Simulation summary

Task: estimate the r2SCAN result for As_Ge-O_i in Ge (germanium) (at the measured lattice, charge +1, C1 symmetry, atom: the defect's O, with 2 Ge as neighbours).
Answer: Ge–O–Ge valence angle 135 degrees